Computed values

* NiAl in Pm-3m, Ti-C pair (Ti on Al's site and C off-centre on a vacant Ni site), CsCl type structure, 108-site supercell, 1.96 Å apart, on lattice sites 2.48 Å apart, sharing 3 host neighbours, C beside 1 Ni and 3 Al: r2SCAN change in the relaxation volume on pairing -0.2 Å³, largest displacement of a host atom 0.26 Å, Bader charge of Ti 1.45 e, shortest Ti-Ni distance 2.53 Å, displacement of Ti off the lattice site 0.12 Å, Bader charge of C -2.20 e
* cubic copper (Cu) in No. 225, Rh_Cu-C_i pair, supercell of 108 sites, pair distance 3.09 Å, 3 shared host neighbours, C with 6 neighbouring Cu: r2SCAN change in the relaxation volume on pairing -0.4 Å³, largest displacement of a host atom 0.14 Å, Bader charge of Rh -0.40 e, shortest Rh-Cu distance 2.54 Å, displacement of Rh off the lattice site 0.03 Å, Bader charge of C -0.92 e
* cubic iridium (Ir) in No. 225, Al on one Ir site paired with O displaced from the center of a second, vacant Ir site, separated by 4.57 Å, their lattice sites by 3.85 Å, no host atom adjacent to both, 3 Ir around O, 108-site supercell: r2SCAN change in the relaxation volume on pairing 0.3 Å³, largest displacement of a host atom 0.11 Å, Bader charge of Al 2.24 e, shortest Al-Ir distance 2.70 Å, displacement of Al off the lattice site 0.02 Å, Bader charge of O -0.79 e
* CuAl2 in I4/mcm, Mo-O pair (Mo on Al's site and interstitial O), θ phase structure, 96-site supercell, 3.68 Å apart, sharing 1 host neighbour, O beside 4 Al: r2SCAN change in the relaxation volume on pairing 0.7 Å³, largest displacement of a host atom 0.48 Å, Bader charge of Mo -0.64 e, shortest Mo-Al distance 2.52 Å, displacement of Mo off the lattice site 0.65 Å, Bader charge of O -1.82 e
* cubic aluminum (Al) in No. 225, Ru_Al-H_i pair, supercell: 108 sites, separation: 1.72 Å, shared host neighbors: none, Al neighbors of H: 3: r2SCAN change in the relaxation volume on pairing 1.1 Å³, largest displacement of a host atom 0.08 Å, Bader charge of Ru -2.88 e, shortest Ru-Al distance 2.65 Å, displacement of Ru off the lattice site 0.17 Å, Bader charge of H -0.90 e
* Ag in Fm-3m, In-Zn pair (In on Ag's site and Zn on Ag's site), 108-site supercell, 5.03 Å apart, on lattice sites 5.03 Å apart, sharing 2 host neighbours: r2SCAN change in the relaxation volume on pairing 1.0 Å³, largest displacement of a host atom 0.05 Å, Bader charge of In 0.46 e, shortest In-Ag distance 2.92 Å, displacement of In off the lattice site 0.01 Å, Bader charge of Zn 0.33 e
* hexagonal ruthenium (Ru) in No. 194, substitutional Ti-Ti pair on Ru sites, supercell of 96 sites, pair distance 3.76 Å, ideal sites 3.79 Å apart, 4 shared host neighbours: r2SCAN change in the relaxation volume on pairing 0.1 Å³, largest displacement of a host atom 0.04 Å, Bader charge of Ti 1.43 e, shortest Ti-Ru distance 2.66 Å, displacement of Ti off the lattice site 0.01 Å
* Mo in Im-3m, Al-F pair (Al on Mo's site and F off-centre on a vacant Mo site), 108-site supercell, 3.33 Å apart, on lattice sites 2.73 Å apart, sharing 1 host neighbour, F beside 5 Mo: r2SCAN change in the relaxation volume on pairing 0.3 Å³, largest displacement of a host atom 0.09 Å, Bader charge of Al 0.94 e, shortest Al-Mo distance 2.73 Å, displacement of Al off the lattice site 0.12 Å, Bader charge of F -0.80 e